First-principles data

| Formula | Symmetry | System | Theory | Remark | Result |
|---|---|---|---|---|---|
| (102) twin boundary in C54 TiSi2 | - | cell setting with a < b < c | r²SCAN | - | nearest-neighbor Si-Si distance (shortest) 2.35 angstrom; closest Si-Ti approach 2.42 angstrom; nearest-neighbor Ti-Ti distance (shortest) 3.08 angstrom |
| reaction AlH(CH3)2* → Al(CH3)2* + H* on Al-terminated θ-CuAl2(001) precovered with 2.2 acac per nm² | - | 1.83 nm² cell, acac: acetylacetonate | RPBE//rev-vdW-DF2 | this method puts whole depositions too far uphill; the surface itself rearranges; the layer rearranges into a lower form than its reference; the layer has a lower arrangement that the search missed | energy change of the surface reaction, each species adsorbed on its own 0.44 eV |
| otherwise H-passivated Si(001)-2×1 surface with rebonded SB steps | - | reaction GeH4(g) → GeH3* + H* (dissociative adsorption; GeH3 goes to the Ge atom and H to the Si atom) at two neighbouring rebonded atoms at a step's foot (bare Si and bare Ge), lateral cell area of 4.73 nm² | r2SCAN+rVV10 | - | ZPE correction to the activation barrier, relative to the adsorbed state -0.04 eV; ΔZPE of the transition state relative to the separated reactants -0.02 eV; zero-point correction to E_ads before reaction 0.02 eV; ZPE(product) − ZPE(separated reactants) 0.04 eV |
| monoclinic ZrO2(001) with 7.5 bridging OH nm⁻² | - | etch step *Zr + *OH + HF(g) → *Zr-F + H2O(g) (HF turning OH into H2O), A = 1.07 nm² per surface cell | RPBE//r2SCAN+rVV10 | not checked against measurements; a better way to the gas may need less | max_(i<j) (E_j − E_i) along the reaction path, including desorption 0.16 eV |
| amorphous indium-gallium oxide (1:5 In:Ga) | - | H atom (neighbours Ga at 1.69 Å (which has 4 O), Ga at 1.82 Å (4 O); nearest O at 2.65 and 2.68 Å) at an O vacancy holding one H (charge 0; as H on metal; the missing O was bonded to 3 Ga; nearest metals Ga at 1.9 Å, Ga at 1.9 Å, Ga at 2.0 Å, Ga at 3.1 Å and Ga at 3.6 Å) | HSE06 on r2SCAN geometries | a learned potential made the glass; this form is never the stable one in HSE06 | s-orbital spin population in the atom's PAW sphere 0.019 electrons |
| reaction Mo(N(CH3)2)4* + H* → Mo(N(CH3)2)3* + HN(CH3)2* on Mo/N-terminated β-Mo2N(001) | - | - | optB88-vdW//rev-vdW-DF2 | the same calculation in rev-vdW-DF2 missed its lab check; a lower path, on which other bonds change too, may exist | activation energy E_a (reference: reactants adsorbed separately) 1.24 eV |
| gaseous SiH3(SH) | - | name: (sulfanyl)silane | ωB97X-D3(BJ) | - | Hirshfeld partial charge on silicon 0.28 e; charge from Hirshfeld population analysis on each terminal H bound to the central Si -0.06 e; q_Hirshfeld(SH) -0.08 e |
| bare (111) face of platinum | - | RuO4 adsorbed, slab cell with a surface area of 1.07 nm² | rev-vdW-DF2//r2SCAN+rVV10 | this method missed its lab check on desorption; a structure isn't fully relaxed; its electronic state is in doubt | molecular ΔE_ads (negative for binding) -1.77 eV |
| process NbF(g) + e⁻ → Nb(g) + F⁺(g) + 2e⁻ | - | - | ωB97M-V//ωB97X-D3(BJ) | not checked against measurements | E_th (thermochemical, 0 K) 23.31 eV |
| gas-phase oxidative addition Rh(Me-amd)(CO)2 + H2 → RhH2(Me-amd)(CO)2 | - | Me-amd: N,N'-dimethylacetamidinate | transition-state theory with Eckart tunneling on ωB97M-V//ωB97X-D3(BJ) | this method missed its lab check on rates; may be far slower at low pressure | log10(k_∞/k_coll) at 100 °C -13.9; log10(k_∞/k_coll) at 200 °C -11.7; log10(k_∞/k_coll) at 300 °C -10.2; log10(k_∞/k_coll) at 400 °C -9.2 |
| diamond cubic Si | Fd-3m | Al on Si's site next to interstitial Fe, charge +1, spin 2, about Cs symmetry, nucleus: Al with 4 Si at 2.37 to 2.51 Å and 1 Fe at 2.45 Å, part of the defect, 2.45 Å from the atom with the most spin | DD-PBE0 on HSE06 geometries | - | ²⁷Al quadrupolar coupling constant -14.3 MHz; ∫(ρ↑ − ρ↓) dV over the atom's Voronoi cell 0.099 electrons |
| 1 ML H(fcc)/Ru(0001) | - | reaction Ru(EtCp)2 → C14H17Ru* + H* (by C-H scission; Ru(EtCp)2 = bis(ethylcyclopentadienyl)ruthenium), slab cell with a surface area of 1.01 nm² | RPBE//r2SCAN+rVV10 | r2SCAN+rVV10 missed its lab check on barriers | E_TS − E_IS, with the adsorbed state as initial state (IS) 2.17 eV; E_TS relative to the separated reactants 2.45 eV |
| bond-breaking step that turns adsorbed CHNH2 into adsorbed CNH2 plus hydrogen adatom on Al/Ni-terminated NiAl(110) | - | - | harmonic transition-state theory on RPBE//rev-vdW-DF2 | - | log10 of the forward rate constant in s⁻¹ at 200 °C 7.0; log10 of the forward rate constant in s⁻¹ at 300 °C 8.4; log10 of the forward rate constant in s⁻¹ at 400 °C 9.3; log10(k_rev/s⁻¹) at 300 °C, per site at unit coverages 6.6 |
| β-Si3N4 | P63/m, hexagonal | Sb dopant on a Si site (Sb(Si)), charge state +1 | PBEsol | its small supercell probably lowers the symmetry | antimony–nitrogen distance for the 3 closest nitrogen neighbors 1.94 angstrom; force constant k of the Sb–N stretch (3 nearest N atoms) 20.6 eV/Å²; Sb–N distance (4th nearest N atom) 1.96 angstrom; bond-stretching force constant k between Sb and its 4th closest N atom 18.8 eV/Å² |
| non-crystalline InGaZnO4 formed by cooling at 3 kelvin per picosecond | - | Ga atom (bonded to 5 O; 3.08 Å from the defect) at an O vacancy (charge 0; the missing O was bonded to 3 In and 1 Zn; nearest metals In at 1.4 Å, In at 2.0 Å, In at 2.7 Å, Zn at 2.7 Å and Ga at 3.1 Å) | r²SCAN | such values missed their lab check; a learned potential made the glass; it may ionize in a larger cell | C_Q (e²qQ/h) of ⁷¹Ga 21.1 MHz; asymmetry η_Q of the quadrupole coupling tensor 0.21 |
| rutile-structured TiO2 with 1 strontium substituted for titanium and 2 interstitially incorporated hydrogen per 8 formula units | - | Cm symmetry, lowest in energy of the configurations tested, zero-stress cell, axes as in ideal rutile (a ≤ b), single domain at constant strain and 0 K | LDA | the same calculation in r2SCAN+rVV10 missed its lab check; the rutile cell is partly reconstructed; functionals disagree on how polar it is; one mode may be slightly unstable; undoped rutile TiO2 comes out much too soft | lowest principal static dielectric constant 25.1; second-largest eigenvalue of the total (electronic + ionic) dielectric tensor 44.7; static dielectric constant κ along the highest-permittivity principal axis 74.5 |
| TiB2 | P6/mmm, hexagonal | solute Co atoms, chemical potentials bounded by the elemental phases or spontaneous vacancy formation, competing compounds not considered | r²SCAN | not checked against measurements; may not be converged with the cell's size; this route is in doubt | activation energy for interstitial diffusion at equilibrium under Ti-rich conditions, referenced to the most stable site 5.20 eV; activation energy for interstitial diffusion at equilibrium under B-rich conditions, referenced to the most stable site 6.40 eV |
| oxygen vacancy (V_O) in amorphous indium gallium zinc oxide with In:Ga:Zn = 1:1:4 | - | realization no. 1 of the 156-atom cell | r2SCAN + transition-state theory | a learned potential made the glass; not checked against measurements | log10 defect diffusivity (cm²/s), 100 °C, E_F at conduction band minimum, trapping at q = 0 -22.3; log10 defect diffusivity (cm²/s), 200 °C, E_F at conduction band minimum, trapping at q = 0 -17.9; log10 defect diffusivity (cm²/s), 300 °C, E_F at conduction band minimum, trapping at q = 0 -15.1; log10 defect diffusivity (cm²/s), 400 °C, E_F at conduction band minimum, trapping at q = 0 -13.1 |
| the gas-phase dissociative ionization e⁻ + FeH(CO)2 → Fe(CO)2 + H⁺ + 2 e⁻ | - | - | PBE0-D3(BJ)//ωB97X-D3(BJ) | not checked against measurements; the double hybrid and the other functionals disagree; a ground state's spin is unsure | E_th (thermochemical, 0 K) 16.03 eV |
| monoclinic (P21/c) ZrO2 with Al on 3.12% of the cation sites, Ga on 3.12% of the cation sites and compensating vacancies on 1.56% of the O sites | - | stress-free, one quasi-random Zr30AlGaO63 cell | LDA | - | mean static relative permittivity at constant strain 19.2; lowest eigenvalue of the clamped static dielectric tensor 16.1; intermediate principal static dielectric constant at constant strain 20.0; greatest principal value of the static relative permittivity tensor at zero strain change 21.5 |
| α-Al2O3 | - | complex of a F dopant on an O site and a F dopant on an O site (F(O)–F(O)), lowest formation energy configuration for each q | r²SCAN | not checked against measurements | relaxation volume ΔV_rel of the 0 charge state 10.4 Å^3; strain derivative of the formation energy in charge state 0 under tensile biaxial strain in the (001) plane -368 meV/%; strain sensitivity of the defect formation energy under [100] uniaxial tensile stress, signed minimum over orientations (q = 0) -157 meV/%; rate of change of the formation energy with uniaxial-stress tensile strain along [100], q = 0, highest value over orientations -75 meV/% |
| Co–Ag pair (neutral atoms, isolated) | - | pair energy minus the sum of the isolated-atom energies, lowest state found | scalar-relativistic PBE0 | not checked against measurements | two-body interaction energy at 0.3 Å separation 8077.7 eV; two-body interaction energy at 0.35 Å separation 5428.6 eV; two-body interaction energy at 0.4 Å separation 3771.0 eV; two-body interaction energy at 0.45 Å separation 2708.7 eV; two-body interaction energy at 0.5 Å separation 1988.0 eV; two-body interaction energy at 0.6 Å separation 1045.0 eV |
| amorphous In2O3 | - | O atom (neighbours In at 2.12 Å (which has 6 O), In at 2.12 Å (6 O), In at 2.13 Å (6 O)), sample 4, generated by quenching, no defect introduced, smeared by 1 eV, energy axis anchored to the peak position measured for ZnO | r2SCAN with a full core hole | such values missed their lab check; a learned potential made the glass | rising-edge energy at 0.25 Mb in the O K-edge absorption spectrum 531.13 eV; O K-edge XAS centroid (528–548 eV) 537.80 eV; energy position of peak 1 of 3 in the O K-edge X-ray absorption near-edge structure 533.2 eV; energy of the 2nd of 3 maxima in the oxygen K-edge X-ray absorption spectrum 536.1 eV; O K-edge absorption peak energy (3rd of 3 peaks) 538.3 eV |
| Pt3In7 | Im-3m, cubic | r2SCAN-relaxed structure | r²SCAN | - | ⟨v_F⟩ 9.39 ×10⁵ m/s |
| In-Ga-Zn oxide (amorphous, 1:3:2 metal atomic ratio) | - | O atom (bonded to 1 Ga and 3 Zn; 3.46 Å from the defect) at interstitial H (charge -1; as a hydroxyl; nearest metals Ga at 2.4 Å, Zn at 2.6 Å, In at 2.9 Å, Zn at 3.0 Å and Zn at 3.0 Å) | r²SCAN | such values missed their lab check; a learned potential made the glass; metals trap two of the electrons, and in HSE06 such forms are almost never as stable as charge +1; includes a lasting rearrangement of the glass | ¹⁷O QCC (C_Q) 2.28 MHz; asymmetry η_Q of the quadrupole coupling tensor 0.63 |
| an extra Al atom in amorphous Al2SiO5 | - | charge +3, mean over cells' lowest sites | r²SCAN | this method missed its lab check; a learned potential made the glass | NN distance around Al 1.77 angstrom |
| gaseous triisopropoxoaluminium (Al(OiPr)3) | - | C atom (bonded to H, O and 2 C; one of 3 alike), isolated molecule | r2SCAN ΔSCF on r2SCAN+rVV10 geometries | its lab check passed, but lacked some of these elements | C 1s binding energy (referenced to the vacuum level, calibrated to one measured line) 291.92 eV; XPS chemical shift of C 1s vs. C bonded to 4 H in CH4(g) 1.08 eV; initial-state contribution to the carbon 1s chemical shift from carbon with 4 bonded hydrogen neighbours in CH4 vapour 1.97 eV; final-state contribution to the C 1s core-level shift relative to C bonded to 4 H in gas-phase CH4 -0.89 eV |
| complexation equilibrium [Mg(H2O)6]²⁺ + C2H3O2⁻ ⇌ [Mg(C2H3O2)(H2O)5]⁺ + H2O in water | - | ligand, in any protonation state: acetate | PBE0-D3(BJ)/SMD//B3LYP-D4 with no outer waters | the same calculation in ωB97M-V/SMD missed its lab check; the method's mean absolute error on like measurements is 8.8 log units | base-10 logarithm of the binding constant K at 25 °C 6.6 |
| dissociative electron ionisation of an isolated PO2F molecule into POF⁺, atomic oxygen and 2 outgoing electrons | - | - | ωB97M-V//ωB97X-D3(BJ) | not checked against measurements | E_th (thermochemical, 0 K) 16.51 eV |
| model ruthenium native oxide, disordered RuO2 on Ru(0001), OH density 3.8 per nm² | - | reaction Hacac → C5H7O2* + H* (by C-H scission; Hacac = acetylacetone (enol)), slab cell with a surface area of 1.57 nm² | r2SCAN+rVV10 | not checked against measurements; one patch of a glass that a learned potential made | ΔE_r for forming the adsorbed products from the non-interacting reactants -1.31 eV |
| OH-terminated amorphous SiO2 (4.1 OH nm⁻²) | - | reaction O-H* + Hf(NEtMe)4 → O-Hf(NEtMe)3* + HNEtMe (Hf(NEtMe)4 = tetrakis(ethylmethylamido)hafnium) at a full inhibitor layer of (dimethylamino)trimethylsilane (bound by SiMe3(NMe2) + H* → SiC3H9* + C2H7N; 2.8 per nm²), slab cell with a surface area of 1.45 nm² | rev-vdW-DF2//r2SCAN+rVV10 | not checked against measurements; an unconfirmed saddle; one patch of a glass that a learned potential made; the slab has a lower form | E_TS relative to the separated reactants 1.33 eV; E_TS − E_IS, with the adsorbed state as initial state (IS) 1.94 eV |
| an isolated pair of neutral O and Re atoms | - | lowest electronic state found, spin-unrestricted | scalar-relativistic r2SCAN | - | number of unpaired electrons (n_α − n_β) at r = 0.2 Å 1; number of unpaired electrons (n_α − n_β) at r = 0.25 Å 1; number of unpaired electrons (n_α − n_β) at r = 0.3 Å 1; number of unpaired electrons (n_α − n_β) at r = 0.35 Å 1; number of unpaired electrons (n_α − n_β) at r = 0.4 Å 1; number of unpaired electrons (n_α − n_β) at r = 0.45 Å 1 |